Simulation summary

Ti3Cr3O (titanium chromium oxide) (space group Fd-3m, no. 227)
functional: DFT (PBEsol)
shear modulus: 109 GPa
Young's modulus: 279 GPa

ThSb3N (space group P21/m)
functional: r2SCAN+rVV10
bulk modulus: 69 GPa